## tetragonal Zr4CoNi (space group I422, no. 97)
DFT-HSE06 results
density of states within about 0.4 eV of the Fermi level: 0.814 states/eV per atom

## trigonal NbMo3Se2Te6 (space group P3m1, no. 156)
TPSS results
remark: doubtful: a missing or small moment may come from starting with too little spin, or none
density of states within about 0.4 eV of the Fermi level: 0.332 states/eV per atom
largest spin moment on one atom: 0.002 μB

## cubic AgGeSb (space group P213, no. 198)
DFT-r2SCAN results
remark: doubtful
density of states within about 0.4 eV of the Fermi level: 0.488 states/eV per atom

## cubic Y3AlO (space group Pm-3m, no. 221)
DFT-r2SCAN results
density of states within about 0.4 eV of the Fermi level: 0.584 states/eV per atom

## tetragonal CaLaTi4Ir6 (space group I4/mmm, no. 139)
DFT (LDA) results
density of states within about 0.4 eV of the Fermi level: 0.626 states/eV per atom

## cubic RbTaF3 (space group Pm-3m, no. 221)
DFT-PBEsol results
remark: doubtful: a missing or small moment may come from starting with too little spin, or none
density of states within about 0.4 eV of the Fermi level: 0.918 states/eV per atom

## monoclinic In3Al2As2NP2 (space group Cm, no. 8)
DFT-PBEsol results
density of states within about 0.4 eV of the Fermi level: 0.033 states/eV per atom
highest zone-centre vibration of the computed cell: 678.2 cm⁻¹
energy of mixing from In3Al2N3P2 and In3Al2As3P2 in the Cm structure: 1.194 meV/atom

## monoclinic Ta2P2TeSe (space group C2, no. 5)
DFT (LDA) results
density of states within about 0.4 eV of the Fermi level: 0.444 states/eV per atom

## Ti8Fe2ZnCd (space group I4/mmm)
vdW-DF-C09 results
density of states within about 0.4 eV of the Fermi level: 0.796 states/eV per atom

## monoclinic PtPd2Tl (space group C2/m, no. 12)
r2SCAN+rVV10+SOC results
density of states within about 0.4 eV of the Fermi level: 0.771 states/eV per atom

## monoclinic NiPt2Au9 (space group C2/m, no. 12)
DFT-HSE06 results
density of states within about 0.4 eV of the Fermi level: 0.352 states/eV per atom
energy of mixing from PtAu3 and NiAu3 in the R-3m structure: 2.948 meV/atom

## orthorhombic Ti2MoWGe4Si4 (space group C222, no. 21)
DFT-HSE06 results
density of states within about 0.4 eV of the Fermi level: 0.231 states/eV per atom

## cubic Ge3As4 (space group Fd-3m, no. 227)
r2SCAN+SOC results
density of states within about 0.4 eV of the Fermi level: 0.523 states/eV per atom

## rhombohedral Nb3MoS8 (space group R3m, no. 160), (0001) plane strained biaxially by +3%
rVV10 results
density of states within about 0.4 eV of the Fermi level: 0.719 states/eV per atom
energy relative to the unstrained cell: 23.51 meV/atom
mean in-plane stress, positive in tension: 6.118 GPa

## monoclinic Ta4NbW (space group C2/m, no. 12)
DFT-PBEsol results
density of states within about 0.4 eV of the Fermi level: 1.130 states/eV per atom
shear modulus (Hill average): 70.44 GPa
Young's modulus (Hill average): 190.7 GPa
highest zone-centre vibration of the computed cell: 210.2 cm⁻¹
energy of mixing from Ta5W and Nb5W in the C2/m structure: -6.999 meV/atom
Poisson's ratio (Hill average): 0.354

## monoclinic Ir2Rh2Cu (space group Cm, no. 8)
LDA (VWN) results
density of states within about 0.4 eV of the Fermi level: 1.079 states/eV per atom

## Ir3Si2 (space group C2/m)
DFT-r2SCAN results
density of states within about 0.4 eV of the Fermi level: 0.205 states/eV per atom

## trigonal AlIn5P6 (space group P-31m, no. 162)
DFT-HSE06 results
density of states within about 0.4 eV of the Fermi level: 0.267 states/eV per atom
shear modulus (Hill average): 24.36 GPa
Young's modulus (Hill average): 66.99 GPa
highest zone-centre vibration of the computed cell: 292.5 cm⁻¹
Poisson's ratio (Hill average): 0.375
longitudinal speed of sound in a polycrystal: 4.744 km/s

## tetragonal Mg4CuZn (space group I422, no. 97)
LAK results
density of states within about 0.4 eV of the Fermi level: 0.323 states/eV per atom

## trigonal Cd3Hg3S2Se4 (space group P-3m1, no. 164), with the lattice vectors of Cd3Sn3S2Se4
DFT-PBEsol results
density of states within about 0.4 eV of the Fermi level: 0.384 states/eV per atom

## Ba4Ca3ScSb4 (space group I-42m)
DFT-r2SCAN results
remark: doubtful: the average over energy may be far from the value at the Fermi level itself, and can even change the other way
density of states within about 0.4 eV of the Fermi level: 1.135 states/eV per atom

## hexagonal HfAl2 (space group P6/mmm, no. 191)
HISS results
density of states within about 0.4 eV of the Fermi level: 0.372 states/eV per atom
highest zone-centre vibration of the computed cell: 436.3 cm⁻¹

## monoclinic AlBiSe2 (space group C2/c, no. 15)
SCAN+rVV10 results
density of states within about 0.4 eV of the Fermi level: 0.122 states/eV per atom

## monoclinic Ta2NbC2N (space group Cm, no. 8)
HISS results
density of states within about 0.4 eV of the Fermi level: 0.460 states/eV per atom
energy of mixing from Ta2NbN3 and Ta2NbC3 in the Amm2 structure: -9.204 meV/atom